Computed values

DFT-HSE06 gives the B_Si–F_O center in sinoite (Si2N2O) (charge -1, spin 1/2, about C1 symmetry, nucleus: B with 3 N at 1.47 to 1.49 Å, part of the defect, 3.5 Å from the atom with the most spin) (remark: this charge is never the stable one; in a test radical the isotropic part was over 25% off the all-electron value) an isotropic ¹¹B hyperfine coupling constant of -0.56 MHz and an axial part b of the boron-11 hyperfine tensor (where A∥ = a + 2b) of 0.96 MHz.
DFT-HSE06 gives the B_Mg–H_i center in magnesium oxide MgO (charge +1, spin 1/2, about Cs symmetry, nucleus: B with 3 O at 1.47 to 1.51 Å, 1 H at 1.56 Å and 3 Mg at 2.49 to 2.52 Å, part of the defect and with the most spin) (remark: this charge is never the stable one; in a test radical the isotropic part was over 25% off the all-electron value) an isotropic ¹¹B hyperfine coupling constant of 343 MHz and an axial part b of the boron-11 hyperfine tensor (where A∥ = a + 2b) of 32.3 MHz.
PBEsol on HSE06 geometries gives the C_N–C_N center in h-BN in P6_3/mmc (at the measured lattice, charge +1, spin 1/2, about C2v symmetry, nucleus: B with 1 N at 1.42 Å and 2 C at 1.51 Å, 1.51 Å from the atom with the most spin) an isotropic ¹¹B hyperfine coupling constant of -11.1 MHz, an axial part b of the boron-11 hyperfine tensor (where A∥ = a + 2b) of 1.66 MHz, a nuclear quadrupole coupling constant of ¹¹B of 4.06 MHz and an integrated spin magnetization in the atom's Voronoi volume of 0.041 electrons.
r2SCAN on HSE06 geometries gives the B_Ge–F_i center in zinc blende SiGe in F-43m (an ordered alloy, charge -1, spin 1/2, about Cs symmetry, nucleus: B with 4 Si at 2.02 to 2.09 Å, part of the defect, 4.92 Å from the atom with the most spin) (remark: this charge is never the stable one; probably depends on the cell's size; in a test radical the isotropic part was over 25% off the all-electron value) an isotropic ¹¹B hyperfine coupling constant of 0.00 MHz and an axial part b of the boron-11 hyperfine tensor (where A∥ = a + 2b) of 0.19 MHz.
PBEsol on HSE06 geometries gives the B_Si–P_Si center in zircon-type HfSiO4 (charge +1, spin 1/2, about Cs symmetry, nucleus: B with 4 O at 1.45 to 1.62 Å, part of the defect, 1.62 Å from the atom with the most spin) an isotropic ¹¹B hyperfine coupling constant of -13.1 MHz, an axial part b of the boron-11 hyperfine tensor (where A∥ = a + 2b) of 1.53 MHz, a nuclear quadrupole coupling constant of ¹¹B of 1.22 MHz and an integrated spin magnetization in the atom's Voronoi volume of -0.013 electrons.